## ordered GeZr0.5Ti0.5O3 [R3m]
SevenNet-0 (machine-learned potential) results
modulus of rigidity (Hill average): 27.85 GPa
Hill Young's modulus EH: 75.76 GPa
C11: 176.3 GPa
C12: 100.5 GPa
C13: 49.63 GPa
C33: 108.4 GPa